First-principles data

| Formula | Case | Functional | Remark | Result |
|---|---|---|---|---|
| aqueous cleavage of the Si-N bond of Si(OPO(OH)2)(OH)2-NHSiH3 (a cluster model of nitride in phosphoric acid) by water (helped by NH3) | 3 additional explicit H₂O, etchant at 1 mol L⁻¹, alternative pathway (associative) rather than the lowest found | LC-ωPBE-D3(BJ)/SMD//B3LYP-D4 | this method missed its lab check; ωB97M-V's Si-N barriers are far below those from measured etch rates | ΔG‡ at 25 °C (maximum rise in G from the reactants or any prior minimum) 59.7 kJ/mol |
| hydrolytic cleavage of the silicon–nitrogen bond of the SiCN model compound Si(CH3)(NH2)2-NHSiH3 facilitated by aqueous NH3 | associative attack at 1 molar etchant, with 3 more water molecules included explicitly | r2SCAN-D4/SMD//B3LYP-D4 | this method missed its lab check; ωB97M-V's Si-N barriers are far below those from measured etch rates | ΔG‡ at 25 °C (maximum rise in G from the reactants or any prior minimum) 64.3 kJ/mol; decadic logarithm of the Eyring–Polanyi rate per bond in s⁻¹ at 25 °C with etchant at 1 mol dm⁻³ 1.5 |